formula  symmetry  theory  E_form [eV atom⁻¹]
Ta3WRu2 intermetallic  P4/mmm  r²SCAN  -0.3
MnPd12Cu3  P4/mmm  r²SCAN  -0.1
HfZr2Co intermetallic  Pnma  r²SCAN  -0.1
BaMg2Pt2 intermetallic  I4/mmm  r²SCAN  -0.8
Rb3KF6  C2/m  r²SCAN  -2.3
potassium uranium molybdenum oxide K6U2Mo4O21  P-1  r²SCAN  -2.5
MnP3O9  Cc  r2SCAN+U  -2.3
BaRhPt2In4 intermetallic  R-3m  r²SCAN  -0.6
calcium rhenium nitride Ca4ReN5  I4  r²SCAN  -1.0
K3Pb2Cl8  P-1  r2SCAN+rVV10  -1.7
Ca2PtGa12 intermetallic  P4/mmm  r²SCAN  -0.4
TaVRu intermetallic  P4/nmm  r²SCAN  -0.3
yttrium rhodium zinc silicide YRhZnSi2  I-4m2  r²SCAN  -0.8
Ca3Au3Al intermetallic  C2/m  r²SCAN  -0.8
TiPd3Zn  C2/c  r²SCAN  -0.6
hafnium rhodium bismuth arsenide Hf2Rh2BiAs  Pm  r²SCAN  -0.9